Calculated properties

r2SCAN predicts that NbVMn4 in F-43m (no spin) has a volume of 12.2 Å³ per atom.